Simulation summary

| formula | symmetry | case | theory | remark | magnetic moment [Bohr magnetons per atom] |
|---|---|---|---|---|---|
| Co5Ge2Si3 | P2/m | - | r²SCAN+rVV10 | - | 0.37 |
| VMnIrNi | Pmmm | on the lattice of VMnIrRh | DFT-LDA | doubtful | 0.38 |
| CmS<sub>2</sub> | P2<sub>1</sub>/m | -1.6% uniaxial strain along [001] | PBEsol+D4 | - | 0.00 |
| Co<sub>5</sub>Pd<sub>4</sub>Ni | P3m1 | - | DFT-LDA | - | 1.07 |
| MnRh<sub>2</sub>Ni<sub>6</sub> | C2/m | - | HISS | - | 1.19 |
| CoPd<sub>2</sub> | Immm | spins up-down-up-down | BEEF-vdW | - | 0.00 |
| Mn<sub>2</sub>N | P4<sub>2</sub>/mnm | - | DFT (r2SCAN) | - | 1.92 |
| VAl<sub>8</sub> | I4/mmm | - | optB86b-vdW | - | 0.09 |